Simulation summary

r2SCAN+rVV10 run on aluminum tantalate (AlTaO4) in P2/c, (001) slab finished: ionization potential (semilocal DFT) = 7.73 eV, semilocal EA = 3.50 eV
r2SCAN+rVV10 run on CaSn4Te5 in I4/mmm, (001) surface, against: InP (remark: about 0.5 eV more on a face of like energy) finished: ionization potential (semilocal DFT) = 3.97 eV, semilocal EA = 3.57 eV
r2SCAN run on InGa2AlO6 in P21/m, (100) surface, against: SiC finished: ionization potential (semilocal DFT) = 6.84 eV, semilocal EA = 3.95 eV
r2SCAN+rVV10 run on zinc-blende GeSi in F-43m, (110) surface, atoms: as cut, against: water finished: ionization potential (semilocal DFT) = 5.24 eV, semilocal EA = 4.52 eV, CBM energy above the H⁺/H₂ level at pH 7 (non-hybrid DFT) = -0.49 eV, energy of the water oxidation level at pH 7 relative to the valence band maximum with a nonhybrid functional = -0.01 eV, limiting driving force for water splitting at pH 7 (semilocal DFT) = -0.49 eV
r2SCAN+rVV10 run on (001) Ca3Ti2O7 surface in I4/mmm (remark: about 0.6 eV more on a face of like energy; the crystal distorts in a learned potential) finished: ionization potential (semilocal DFT) = 4.86 eV, semilocal EA = 2.55 eV
r2SCAN+rVV10 run on (010) Al5As3S3 surface in Cm finished: ionization potential (semilocal DFT) = 6.05 eV, semilocal EA = 4.11 eV
r2SCAN+rVV10 run on (010) CdGaSbS surface in Pca2_1, against: water finished: ionization potential (semilocal DFT) = 5.03 eV, semilocal EA = 4.01 eV
r2SCAN+rVV10 run on LuAP (LuAP), (100) slab, atoms: as cut finished: ionization potential (semilocal DFT) = 8.08 eV, semilocal EA = 1.34 eV
r2SCAN+rVV10 run on (001) PbFCl-type strontium fluorochloride surface, atoms: as cut finished: ionization potential (semilocal DFT) = 7.88 eV, semilocal EA = 1.46 eV
r2SCAN+rVV10 run on (110) Ga2SiTe surface in I-42d finished: ionization potential (semilocal DFT) = 4.92 eV, semilocal EA = 3.88 eV
r2SCAN run on (010) Zn2SnSiN4 surface in Pmn2_1 finished: ionization potential (semilocal DFT) = 5.56 eV, semilocal EA = 3.96 eV
r2SCAN run on (100) Mg3Te2Se surface in Cmc2_1 finished: ionization potential (semilocal DFT) = 6.32 eV
r2SCAN+rVV10 run on ScGaO3 in C2/m, (100) surface finished: ionization potential (semilocal DFT) = 6.70 eV, semilocal EA = 2.52 eV
r2SCAN+rVV10 run on Ca2BeAsP in C2/m, (100) surface finished: ionization potential (semilocal DFT) = 3.31 eV, semilocal EA = 2.33 eV
r2SCAN+rVV10 run on (010) monoclinic magnesium tungstate surface, against: Si finished: ionization potential (semilocal DFT) = 7.29 eV, semilocal EA = 3.50 eV
r2SCAN+rVV10 run on (100) monoclinic indium tantalate surface finished: ionization potential (semilocal DFT) = 6.10 eV, semilocal EA = 1.81 eV